We ran r²SCAN+rVV10 on Ag2TaXeF11 (C2/c) and found that its average volume per atom is 15.4 Å3/atom.